Relaxed structures from a DFT study of Sc on Si's site next to interstitial O in SiC (P63mc)

They can include metastable forms and reference structures, such as a clean host or a free molecule. Learned potentials proposed many of the starting structures, and made any amorphous part.

A periodic cell (C200OScSi199, net moment 1 μB), relaxed in DD-r2SCAN (15.1% exact exchange):
401
Lattice="15.3472 0 0 -7.6736 13.2911 0 0 0 20.0951" pbc="T T T"
Si 6.139 0.001 0.044
Si 6.139 5.316 -0.001
Si 4.603 7.974 -0.001
Si 7.673 7.974 -0.002
Si 3.069 10.633 -0.001
Si 6.138 10.633 -0.002
Si 9.207 10.632 -0.001
C 3.049 0.004 1.866
C 9.235 0.01 1.858
C 12.286 0.004 1.875
C 15.342 0.003 1.876
C -1.532 2.661 1.88
C 1.533 2.66 1.88
C 4.588 2.673 1.86
C 7.695 2.677 1.858
C 10.75 2.663 1.879
C -3.066 5.318 1.88
C 0 5.317 1.881
C 3.065 5.32 1.878
C 6.139 5.317 1.883
C 9.216 5.322 1.875
C -1.535 7.973 1.88
C 1.535 7.97 1.878
C 4.603 7.974 1.882
C 7.672 7.974 1.881
C 10.743 7.97 1.876
C -3.076 10.614 1.866
C 0.004 10.612 1.86
C 3.07 10.633 1.883
C 6.137 10.633 1.881
C 9.204 10.631 1.882
C 6.141 0.002 1.979
Si 0 1.773 2.509
Si 3.068 1.771 2.505
Si 9.215 1.776 2.501
Si 12.283 1.774 2.508
Si 6.144 1.856 2.497
Si -1.533 4.432 2.51
Si 1.534 4.431 2.51
Si 4.597 4.438 2.513
Si 7.684 4.444 2.508
Si 10.747 4.434 2.508
Si -3.069 7.089 2.509
Si 0 7.088 2.51
Si 3.067 7.088 2.51
Si 6.137 7.089 2.511
Si 9.209 7.09 2.506
Si -4.612 9.735 2.511
Si -1.536 9.747 2.505
Si 1.538 9.737 2.513
Si 4.603 9.746 2.511
Si 7.67 9.745 2.51
Si -6.154 12.405 2.511
Si -3.135 12.368 2.513
Si 0.075 12.368 2.497
Si 3.086 12.408 2.508
Si 6.14 12.406 2.506
C 6.152 2.052 4.312
C -3.297 12.274 4.344
C 0.249 12.276 4.312
C -0.001 1.773 4.401
C 3.071 1.766 4.4
C 9.219 1.779 4.398
C 12.288 1.776 4.401
C -1.532 4.432 4.402
C 1.532 4.431 4.402
C 10.751 4.438 4.401
C 4.578 4.47 4.405
C 7.706 4.486 4.396
C -3.07 7.088 4.401
C -0.001 7.087 4.402
C 3.068 7.088 4.4
C 6.135 7.092 4.401
C 9.205 7.093 4.395
C -4.638 9.699 4.399
C 1.556 9.705 4.405
C 4.605 9.742 4.401
C 7.661 9.74 4.399
C -1.539 9.752 4.4
C -6.197 12.4 4.399
C 3.133 12.406 4.396
C 6.141 12.401 4.395
Sc 6.161 0.013 4.73
Si 12.307 0.002 5.019
Si -1.528 2.663 5.022
Si 1.536 2.657 5.02
Si 4.602 2.698 5.004
Si 7.699 2.726 5.003
Si 10.756 2.666 5.02
Si -3.062 5.32 5.022
Si 0 5.317 5.021
Si 3.06 5.33 5.022
Si 6.139 5.323 5.016
Si 9.225 5.342 5.019
Si -1.536 7.977 5.02
Si 1.541 7.96 5.022
Si 4.601 7.973 5.019
Si 7.669 7.972 5.018
Si 10.73 7.957 5.021
Si -3.121 10.594 5.012
Si 0.033 10.611 5.004
Si 3.075 10.631 5.016
Si 6.134 10.63 5.018
Si 9.192 10.624 5.015
Si -4.664 13.267 5.012
Si 1.606 13.28 5.003
Si 7.651 13.29 5.021
O 6.827 0.397 6.603
C 9.34 0.02 6.908
C 12.32 0.001 6.906
C 4.613 2.643 6.905
C -1.522 2.663 6.91
C 1.535 2.657 6.91
C 10.775 2.677 6.911
C 7.756 2.763 6.908
C -3.059 5.325 6.91
C 0.004 5.319 6.908
C 3.067 5.318 6.909
C 6.139 5.31 6.906
C 9.23 5.353 6.906
C -1.536 7.976 6.91
C 1.535 7.973 6.909
C 4.599 7.972 6.906
C 7.663 7.969 6.905
C 10.725 7.954 6.908
C -3.143 10.55 6.91
C -0.009 10.649 6.905
C 3.064 10.636 6.906
C 6.129 10.627 6.905
C 9.181 10.618 6.905
C -4.713 13.269 6.91
C 7.647 13.287 6.908
C -1.942 13.056 7.091
Si 1.477 0.882 7.541
Si 10.832 0.901 7.54
Si 13.822 0.891 7.542
Si 6.157 3.54 7.541
Si 0.006 3.55 7.537
Si 3.069 3.55 7.535
Si 9.266 3.614 7.54
Si 12.301 3.558 7.537
Si -1.527 6.205 7.537
Si 1.535 6.203 7.54
Si 4.605 6.201 7.534
Si 7.675 6.203 7.534
Si 10.752 6.209 7.542
Si -3.102 8.813 7.541
Si 9.196 8.849 7.535
Si 0.004 8.858 7.535
Si 3.068 8.862 7.534
Si 6.132 8.857 7.533
Si -4.646 11.495 7.542
Si 1.54 11.537 7.541
Si 4.605 11.52 7.534
Si 7.657 11.514 7.535
Si 4.402 0.91 7.586
Si 7.985 1.066 7.562
Si -1.615 11.332 7.586
C 1.519 0.886 9.433
C 7.685 0.893 9.39
C 10.757 0.894 9.432
C 13.813 0.89 9.433
C 0.002 3.547 9.428
C 3.067 3.547 9.427
C 6.138 3.54 9.431
C 12.286 3.55 9.429
C 9.222 3.554 9.432
C -1.531 6.203 9.428
C 1.535 6.203 9.43
C 4.604 6.201 9.426
C 7.674 6.2 9.427
C 10.746 6.201 9.433
C -3.078 8.847 9.433
C 0 8.858 9.427
C 3.068 8.862 9.426
C 6.136 8.859 9.425
C 9.204 8.856 9.428
C -4.614 11.514 9.435
C 1.53 11.521 9.431
C 4.602 11.521 9.427
C 7.667 11.518 9.428
C 4.564 0.896 9.457
C -1.547 11.48 9.457
Si 7.678 2.672 10.05
Si 3.069 5.318 10.049
Si 6.138 5.317 10.048
Si 1.536 7.974 10.049
Si 4.603 7.974 10.046
Si 7.669 7.972 10.048
Si 3.07 10.632 10.048
Si 6.135 10.631 10.048
Si -1.547 13.284 10.01
Si 1.549 13.289 10.05
Si 12.284 0.001 10.055
Si -1.531 2.661 10.052
Si 1.531 2.659 10.051
Si 4.596 2.668 10.062
Si 10.755 2.666 10.054
Si -3.065 5.319 10.052
Si 0.002 5.318 10.05
Si 9.212 5.322 10.055
Si -1.536 7.972 10.051
Si 10.737 7.969 10.055
Si -3.09 10.614 10.067
Si 0.004 10.621 10.062
Si 9.198 10.627 10.052
Si -4.631 13.284 10.067
Si 7.665 13.289 10.055
C 6.141 0.002 11.906
C 9.209 0.003 11.928
C 12.279 -0.001 11.936
C -1.533 2.659 11.934
C 1.534 2.658 11.934
C 4.603 2.661 11.939
C 7.676 2.657 11.928
C 10.746 2.661 11.935
C -3.068 5.318 11.934
C 0 5.317 11.933
C 3.069 5.316 11.933
C 6.138 5.315 11.932
C 9.208 5.318 11.936
C -1.535 7.975 11.934
C 1.534 7.975 11.933
C 4.602 7.974 11.931
C 7.671 7.973 11.932
C 10.739 7.974 11.937
C -3.077 10.628 11.943
C 0.001 10.631 11.939
C 3.068 10.633 11.932
C 6.136 10.631 11.932
C 9.203 10.63 11.936
C -4.613 13.288 11.943
C 7.671 13.289 11.937
Si -0.001 1.771 12.563
Si 3.067 1.772 12.565
Si 6.139 1.771 12.555
Si 9.212 1.774 12.561
Si 12.28 1.773 12.563
Si -1.534 4.431 12.562
Si 1.535 4.431 12.562
Si 4.603 4.432 12.565
Si 7.673 4.432 12.562
Si 10.745 4.433 12.563
Si -3.071 7.089 12.563
Si 0 7.089 12.562
Si 3.069 7.089 12.561
Si 6.137 7.088 12.561
Si 9.205 7.089 12.565
Si -4.611 9.744 12.569
Si -1.536 9.745 12.565
Si 1.536 9.746 12.565
Si 4.603 9.746 12.561
Si 7.669 9.744 12.563
Si -6.145 12.401 12.569
Si -3.07 12.405 12.556
Si -0.001 12.406 12.555
Si 3.07 12.405 12.562
Si 6.137 12.402 12.565
C 6.139 1.77 14.446
C 9.209 1.773 14.448
C 1.535 4.431 14.45
C 7.673 4.429 14.45
C 0 7.089 14.45
C 3.069 7.089 14.449
C 6.138 7.088 14.45
C 4.603 9.746 14.45
C -3.067 12.407 14.447
C -0.002 12.407 14.446
C 3.067 12.406 14.45
C 0 1.771 14.451
C 3.069 1.772 14.452
C 12.279 1.772 14.45
C -1.534 4.431 14.45
C 4.604 4.43 14.453
C 10.743 4.432 14.45
C -3.07 7.089 14.451
C 9.206 7.089 14.452
C -4.606 9.747 14.456
C -1.536 9.747 14.452
C 1.534 9.747 14.453
C 7.671 9.746 14.452
C -6.14 12.403 14.456
C 6.138 12.403 14.452
Si 3.07 0 15.073
Si 6.139 0 15.072
Si 9.207 0.001 15.071
Si 12.278 0 15.071
Si 15.346 -0.001 15.073
Si -1.534 2.659 15.071
Si 1.534 2.659 15.071
Si 4.604 2.657 15.072
Si 7.674 2.657 15.071
Si 10.744 2.659 15.069
Si -3.069 5.317 15.071
Si 0 5.317 15.071
Si 3.069 5.317 15.071
Si 6.138 5.317 15.072
Si 9.208 5.317 15.071
Si -1.535 7.974 15.071
Si 1.535 7.974 15.071
Si 4.603 7.974 15.072
Si 7.672 7.974 15.073
Si 10.741 7.974 15.073
Si -3.069 10.634 15.073
Si -0.002 10.634 15.072
Si 3.069 10.633 15.072
Si 6.137 10.632 15.073
Si 9.206 10.632 15.075
C 10.745 2.66 16.949
C -0.001 0 16.954
C 3.071 0 16.957
C 6.139 0 16.956
C 9.207 0.002 16.955
C 12.278 0 16.952
C -1.534 2.659 16.953
C 1.534 2.659 16.951
C 4.605 2.656 16.956
C 7.674 2.656 16.955
C -3.069 5.317 16.953
C 0 5.317 16.953
C 3.069 5.317 16.952
C 6.139 5.317 16.953
C 9.208 5.317 16.952
C -4.605 7.975 16.954
C -1.535 7.974 16.951
C 1.535 7.975 16.952
C 4.604 7.975 16.954
C 7.673 7.975 16.955
C -3.068 10.635 16.957
C -0.002 10.635 16.956
C 3.07 10.633 16.953
C 6.138 10.633 16.955
C 9.207 10.632 16.956
Si 1.534 0.887 17.58
Si 4.608 0.884 17.591
Si 7.67 0.884 17.59
Si 10.745 0.888 17.578
Si 13.813 0.887 17.581
Si 0 3.545 17.582
Si 3.068 3.545 17.579
Si 6.139 3.545 17.582
Si 9.211 3.545 17.578
Si 12.279 3.545 17.581
Si -1.534 6.203 17.582
Si 1.534 6.203 17.582
Si 4.604 6.203 17.583
Si 7.673 6.202 17.583
Si 10.744 6.202 17.581
Si -3.069 8.86 17.58
Si 0 8.859 17.579
Si 3.069 8.861 17.583
Si 6.138 8.861 17.584
Si 9.207 8.86 17.584
Si -4.606 11.518 17.584
Si -1.535 11.524 17.591
Si 1.535 11.519 17.582
Si 4.604 11.519 17.583
Si 7.672 11.519 17.584
C 1.532 0.889 19.466
C 4.608 0.883 19.487
C 7.67 0.884 19.485
C 10.749 0.891 19.462
C 13.813 0.889 19.468
C 0 3.546 19.471
C 3.065 3.547 19.464
C 6.139 3.546 19.469
C 9.215 3.548 19.462
C 12.281 3.546 19.47
C -1.534 6.202 19.471
C 1.534 6.203 19.469
C 4.604 6.203 19.472
C 7.674 6.202 19.472
C 10.745 6.203 19.468
C -3.069 8.857 19.466
C 0 8.856 19.464
C 3.069 8.861 19.472
C 6.138 8.861 19.473
C 9.208 8.86 19.472
C -4.606 11.518 19.471
C -1.535 11.524 19.487
C 1.536 11.519 19.469
C 4.604 11.52 19.472
C 7.672 11.519 19.472
Si -0.001 0.002 20.09
Si 3.062 0.002 20.089
Si 9.219 0.004 20.083
Si 12.28 0.003 20.089
Si -1.533 2.66 20.092
Si 1.534 2.66 20.091
Si 4.598 2.664 20.085
Si 7.682 2.666 20.083
Si 10.747 2.661 20.089
Si -3.068 5.317 20.092
Si 0 5.317 20.093
Si 3.068 5.317 20.091
Si 9.212 5.318 20.089
Si -4.603 7.973 20.09
Si -1.534 7.974 20.091
Si 1.534 7.973 20.091
Si -3.072 10.626 20.089
Si 0.002 10.625 20.085

A periodic cell (C200OScSi199, charge -1), relaxed in DD-r2SCAN (15.1% exact exchange):
401
Lattice="15.3472 0 0 -7.6736 13.2911 0 0 0 20.0951" pbc="T T T"
Si 6.136 -0.001 0.04
Si -1.535 2.659 -0.001
Si -3.069 5.317 -0.001
Si -0.001 5.317 0
Si 3.067 5.316 -0.001
Si 6.138 5.314 0.002
Si 1.532 7.973 -0.001
Si 4.602 7.974 0.001
Si 7.672 7.973 0
Si -6.14 10.632 0
Si 3.066 10.634 0.002
Si 6.137 10.633 0
C 3.043 0.006 1.854
C 9.227 0.009 1.861
C 12.282 0.003 1.877
C 15.34 0.002 1.875
C -1.534 2.66 1.881
C 1.532 2.659 1.881
C 4.588 2.669 1.861
C 7.69 2.671 1.861
C 10.748 2.661 1.881
C -3.068 5.317 1.881
C -0.001 5.316 1.882
C 3.065 5.318 1.879
C 6.137 5.315 1.885
C 9.213 5.319 1.877
C -1.536 7.972 1.881
C 1.533 7.971 1.879
C 4.601 7.973 1.883
C 7.671 7.972 1.881
C 10.74 7.968 1.875
C -3.077 10.608 1.854
C 0.001 10.614 1.861
C 3.067 10.633 1.885
C 6.135 10.632 1.881
C 9.203 10.63 1.881
C -1.539 13.289 1.952
Si -0.001 1.771 2.511
Si 3.069 1.767 2.507
Si 6.14 1.835 2.509
Si 9.21 1.774 2.509
Si 12.28 1.774 2.512
Si -1.534 4.431 2.512
Si 1.534 4.429 2.512
Si 4.597 4.432 2.517
Si 7.681 4.436 2.514
Si 10.745 4.432 2.512
Si -3.071 7.089 2.511
Si -0.002 7.089 2.512
Si 3.065 7.086 2.513
Si 6.136 7.086 2.513
Si 9.208 7.087 2.509
Si -4.611 9.736 2.513
Si -1.539 9.75 2.507
Si 1.532 9.74 2.517
Si 4.6 9.746 2.513
Si 7.669 9.745 2.511
Si -6.151 12.405 2.513
Si -3.138 12.366 2.5
Si 0.055 12.375 2.509
Si 3.078 12.409 2.514
Si 6.137 12.406 2.509
C 6.148 2.039 4.316
C -3.33 12.255 4.296
C 0.236 12.28 4.316
C -0.002 1.772 4.402
C 3.071 1.763 4.401
C 9.219 1.779 4.403
C 12.288 1.776 4.403
C -1.532 4.432 4.403
C 1.532 4.429 4.403
C 10.751 4.437 4.403
C 4.577 4.467 4.406
C 7.704 4.479 4.4
C -3.071 7.088 4.402
C -0.003 7.087 4.403
C 3.066 7.087 4.402
C 6.134 7.09 4.402
C 9.203 7.089 4.396
C -4.642 9.693 4.398
C 1.553 9.706 4.406
C 4.603 9.742 4.402
C 7.659 9.739 4.398
C -1.543 9.753 4.401
C -6.204 12.4 4.398
C 3.126 12.408 4.4
C 6.137 12.401 4.396
Sc -1.557 13.278 4.84
Si 12.303 0.001 5.021
Si -1.528 2.662 5.024
Si 1.54 2.652 5.021
Si 4.608 2.689 5.009
Si 7.691 2.711 5.013
Si 10.753 2.664 5.024
Si -3.063 5.321 5.024
Si 0.001 5.317 5.022
Si 3.061 5.327 5.024
Si 6.139 5.318 5.018
Si 9.222 5.338 5.021
Si -1.538 7.983 5.021
Si 1.54 7.962 5.024
Si 4.6 7.972 5.02
Si 7.668 7.971 5.018
Si 10.729 7.956 5.022
Si -3.127 10.606 5.013
Si 0.028 10.621 5.009
Si 3.07 10.633 5.018
Si 6.133 10.63 5.018
Si 9.192 10.624 5.014
Si -4.657 13.256 5.013
Si 1.589 13.28 5.013
Si 7.65 13.288 5.022
O 6.889 0.433 6.62
C 9.36 0.024 6.919
C 12.328 0.003 6.908
C 4.617 2.64 6.908
C -1.519 2.665 6.911
C 1.537 2.655 6.911
C 10.781 2.68 6.915
C 7.769 2.778 6.919
C -3.056 5.328 6.911
C 0.006 5.32 6.909
C 3.068 5.316 6.911
C 6.14 5.31 6.908
C 9.235 5.359 6.908
C -1.536 7.979 6.911
C 1.533 7.975 6.911
C 4.599 7.972 6.907
C 7.663 7.969 6.906
C 10.727 7.955 6.909
C -3.149 10.549 6.911
C 3.064 10.637 6.908
C 6.129 10.627 6.906
C 9.179 10.616 6.904
C -0.01 10.654 6.908
C -1.968 13.041 6.938
C -4.717 13.265 6.911
C 7.648 13.288 6.909
Si 1.487 0.878 7.54
Si 10.84 0.902 7.543
Si 13.827 0.891 7.542
Si 3.079 3.541 7.534
Si 6.16 3.535 7.541
Si 0.012 3.55 7.536
Si 9.27 3.621 7.543
Si 12.305 3.56 7.538
Si -1.524 6.21 7.536
Si 1.538 6.205 7.539
Si 4.605 6.199 7.533
Si 7.676 6.202 7.534
Si 10.754 6.213 7.542
Si -3.101 8.824 7.539
Si 0.001 8.871 7.534
Si 3.067 8.864 7.533
Si 6.133 8.858 7.532
Si 9.197 8.851 7.533
Si -4.643 11.497 7.537
Si 1.537 11.543 7.541
Si 4.605 11.522 7.534
Si 7.659 11.515 7.533
Si 4.451 0.867 7.553
Si 7.996 1.073 7.58
Si -1.628 11.397 7.553
C 1.52 0.888 9.434
C 4.565 0.9 9.446
C 7.695 0.899 9.405
C 10.763 0.896 9.436
C 13.816 0.891 9.434
C 0.004 3.549 9.429
C 3.068 3.547 9.428
C 6.14 3.541 9.433
C 9.227 3.557 9.436
C 12.29 3.552 9.431
C -1.529 6.205 9.429
C 1.537 6.204 9.43
C 4.605 6.202 9.426
C 7.676 6.2 9.428
C 10.748 6.203 9.434
C -3.076 8.847 9.434
C 0.002 8.859 9.428
C 3.069 8.863 9.426
C 6.137 8.86 9.425
C 9.205 8.857 9.428
C -4.613 11.514 9.433
C -1.543 11.479 9.446
C 1.532 11.523 9.433
C 4.603 11.522 9.428
C 7.668 11.518 9.428
Si 1.534 2.659 10.048
Si 0.003 5.319 10.048
Si 3.07 5.317 10.047
Si 6.14 5.315 10.046
Si -1.535 7.975 10.048
Si 1.535 7.976 10.047
Si 4.603 7.974 10.045
Si 7.671 7.973 10.046
Si 3.068 10.635 10.046
Si 6.136 10.632 10.046
Si 9.203 10.63 10.049
Si -1.549 13.283 9.989
Si 9.225 0 10.052
Si 12.287 0.002 10.055
Si 15.343 -0.001 10.053
Si -1.528 2.662 10.051
Si 4.597 2.659 10.055
Si 7.681 2.673 10.052
Si 10.758 2.667 10.055
Si -3.063 5.321 10.051
Si 9.214 5.324 10.055
Si 10.74 7.972 10.053
Si -3.08 10.62 10.058
Si -0.003 10.626 10.055
Si -4.621 13.289 10.058
C 6.143 0.003 11.9
C 9.212 0.004 11.932
C 12.281 0 11.938
C -1.532 2.66 11.935
C 1.536 2.659 11.934
C 4.604 2.662 11.938
C 7.679 2.66 11.932
C 10.749 2.662 11.937
C -3.067 5.319 11.935
C 0.002 5.318 11.933
C 3.071 5.317 11.933
C 6.139 5.317 11.933
C 9.209 5.32 11.938
C -1.534 7.976 11.934
C 1.536 7.976 11.933
C 4.604 7.975 11.931
C 7.672 7.974 11.932
C 10.74 7.975 11.938
C -3.076 10.629 11.94
C 0.003 10.631 11.938
C 3.07 10.634 11.933
C 6.137 10.632 11.932
C 9.204 10.631 11.935
C -4.611 13.288 11.94
C 7.672 13.289 11.938
Si 0.002 1.772 12.562
Si 3.07 1.772 12.562
Si 6.14 1.769 12.551
Si 9.213 1.775 12.561
Si 12.282 1.773 12.563
Si -1.532 4.432 12.562
Si 1.536 4.431 12.56
Si 4.605 4.431 12.563
Si 7.674 4.433 12.562
Si 10.746 4.434 12.563
Si -3.069 7.091 12.562
Si 0.001 7.09 12.56
Si 3.069 7.089 12.559
Si 6.138 7.089 12.56
Si 9.206 7.091 12.564
Si -4.608 9.747 12.566
Si -1.535 9.748 12.562
Si 1.535 9.747 12.563
Si 4.603 9.746 12.56
Si 7.671 9.746 12.561
Si -6.141 12.402 12.566
Si -3.067 12.407 12.55
Si -0.002 12.408 12.551
Si 3.071 12.405 12.562
Si 6.139 12.403 12.564
C 6.14 1.771 14.444
C 9.21 1.773 14.45
C 1.535 4.431 14.449
C 0.001 7.089 14.449
C 3.069 7.089 14.449
C -3.067 12.407 14.444
C -0.001 12.407 14.444
C 0 1.772 14.45
C 3.069 1.772 14.451
C 12.279 1.772 14.451
C -1.534 4.431 14.451
C 4.604 4.431 14.452
C 7.673 4.43 14.451
C 10.744 4.432 14.451
C -3.07 7.09 14.45
C 6.138 7.089 14.45
C 9.206 7.09 14.452
C -4.606 9.747 14.454
C -1.535 9.747 14.451
C 1.535 9.747 14.452
C 4.603 9.746 14.45
C 7.671 9.746 14.451
C -6.14 12.404 14.454
C 3.069 12.405 14.451
C 6.138 12.403 14.452
Si -0.001 -0.001 15.072
Si 3.071 0 15.07
Si 6.139 0.001 15.069
Si 9.206 0.001 15.071
Si 12.278 0 15.071
Si -1.534 2.659 15.071
Si 1.535 2.659 15.07
Si 4.605 2.657 15.07
Si 7.673 2.657 15.071
Si 10.744 2.659 15.07
Si -3.069 5.318 15.071
Si 0.001 5.317 15.071
Si 3.07 5.317 15.071
Si 6.138 5.317 15.072
Si 9.208 5.317 15.071
Si -4.606 7.975 15.072
Si -1.535 7.975 15.07
Si 1.535 7.975 15.071
Si 4.603 7.975 15.072
Si 7.672 7.975 15.073
Si -3.069 10.635 15.07
Si -0.001 10.635 15.07
Si 3.069 10.633 15.072
Si 6.138 10.632 15.073
Si 9.206 10.632 15.073
C 3.07 0 16.953
C 6.138 0 16.952
C 9.206 0.001 16.954
C 12.277 0 16.953
C 15.345 -0.001 16.952
C -1.535 2.659 16.953
C 1.533 2.659 16.95
C 4.604 2.657 16.954
C 7.673 2.657 16.954
C 10.744 2.659 16.951
C -3.069 5.317 16.953
C 0 5.317 16.953
C 3.069 5.317 16.953
C 6.138 5.317 16.954
C 9.208 5.317 16.953
C -1.535 7.973 16.95
C 1.535 7.974 16.953
C 4.603 7.974 16.955
C 7.672 7.974 16.955
C 10.741 7.974 16.952
C -3.069 10.634 16.953
C -0.002 10.634 16.954
C 3.069 10.633 16.954
C 6.137 10.632 16.955
C 9.206 10.632 16.954
Si 1.532 0.887 17.579
Si 4.607 0.884 17.588
Si 7.669 0.884 17.59
Si 10.744 0.888 17.58
Si 13.812 0.887 17.582
Si 0 3.545 17.583
Si 3.068 3.545 17.58
Si 6.138 3.544 17.584
Si 9.21 3.545 17.58
Si 12.278 3.545 17.583
Si -1.535 6.203 17.583
Si 1.534 6.203 17.583
Si 4.604 6.202 17.585
Si 7.673 6.202 17.585
Si 10.743 6.202 17.582
Si -3.07 8.859 17.579
Si -0.001 8.86 17.58
Si 3.068 8.861 17.585
Si 6.137 8.86 17.585
Si 9.207 8.86 17.584
Si -4.606 11.518 17.582
Si -1.536 11.523 17.588
Si 1.534 11.519 17.584
Si 4.603 11.519 17.585
Si 7.672 11.519 17.584
C 1.528 0.889 19.461
C 4.606 0.884 19.479
C 7.669 0.884 19.481
C 10.746 0.89 19.464
C 13.811 0.888 19.468
C -0.001 3.545 19.471
C 3.064 3.546 19.464
C 6.138 3.544 19.469
C 9.213 3.546 19.464
C 12.279 3.545 19.471
C -1.535 6.201 19.471
C 1.533 6.202 19.47
C 4.603 6.202 19.473
C 7.673 6.201 19.473
C 10.744 6.201 19.468
C -3.07 8.854 19.461
C -0.001 8.856 19.464
C 3.068 8.861 19.473
C 6.137 8.86 19.473
C 9.207 8.859 19.472
C -4.608 11.517 19.467
C -1.537 11.522 19.479
C 1.534 11.519 19.469
C 4.602 11.519 19.473
C 7.671 11.519 19.472
Si 3.059 0.003 20.085
Si 9.214 0.004 20.089
Si 12.278 0.003 20.092
Si 15.344 0.002 20.091
Si 1.533 2.658 20.093
Si 4.597 2.661 20.089
Si 7.679 2.662 20.089
Si 10.745 2.66 20.093
Si 9.21 5.316 20.092
Si -1.536 7.973 20.093
Si 10.743 7.972 20.091
Si -3.072 10.623 20.085
Si -0.001 10.626 20.089
